Calculated properties

| Crystal | Space group | Method | Electron effective mass m* [m_e] |
|---|---|---|---|
| GaMnS$_2$I | P2/m, no. 10 | DFT (PBE) | 0.76 |